{"compound": "NH2/NH-terminated amorphous Si3N4 (4.3 NH2/nm², 4.3 NH/nm²)", "system": "reaction [C5HF6O2]* + Ru(tmm)(CO)3 → [C5HF6O2]Ru(tmm)(CO)2* + CO (Ru(tmm)(CO)3 = tricarbonyl(trimethylenemethane)ruthenium) at a full inhibitor layer of hexafluoroacetylacetone (enol) (bound by Hhfac + NH2* → C5HO2F6* + NH3; 1.7 per nm²), 1.16 nm² cell", "method": "rev-vdW-DF2//r2SCAN+rVV10", "remark": "not checked against measurements; its edge-sharing tetrahedra may be unusually reactive; one patch of a glass that a learned potential made; the slab has a lower form", "transition-state energy (relative to the separated reactants) [eV]": 1.78, "activation barrier (from the adsorbed state) [eV]": 2.21, "reaction energy (from the separated reactants to the adsorbed products) [eV]": 1.39, "reaction energy (from the separated reactants to the separated products) [eV]": 1.39}
{"compound": "clean α-Al2O3(0001) slab", "system": "surface Al atom (bonded to 6 O; 0.7 Å below the adsorbate-free surface's top heavy atom) beside reacted SiCl4 (split into Cl3Si (on Al and O) and Cl (on Al)), coverage 0.73 per nm²", "method": "HSE06 ΔSCF on r2SCAN+rVV10 geometries", "remark": "its lab check passed, but had no case like this; its calibration, in a metal, may not carry over; other products may be lower", "core-level Al 2p3/2 binding energy (from the vacuum level of the adsorbate-free surface, calibrated to one measured line) [eV]": 78.76}